DFT results

BiNa2SbSe4 (120) surface (P21/c)
functional: r2SCAN
surface energy σ: 0.27 J/m²

FOSb (102) surface (P212121)
functional: r2SCAN+D4
surface energy σ: 0.28 J/m²

Ca3Mg6Sn2Si3 (P63/m), (11-23) surface
functional: r2SCAN
surface energy σ: 0.82 J/m²

BaBe5 (21-30) surface (P6/mmm)
functional: PBEsol
surface energy σ: 0.38 J/m²

Cs2GeMgTe4 (013) surface (Fddd)
functional: r2SCAN+rVV10
surface energy σ: 0.23 J/m²

Ba2O6TaZn (210) surface (Fm-3m)
functional: r2SCAN+rVV10
surface energy σ: 1.14 J/m²

CdZnS2 (Pna21), (320) surface
functional: r2SCAN+rVV10
surface energy σ: 0.58 J/m²

monoclinic WO3 (P21/c), (10-1) surface
functional: r2SCAN
surface energy σ: 0.66 J/m²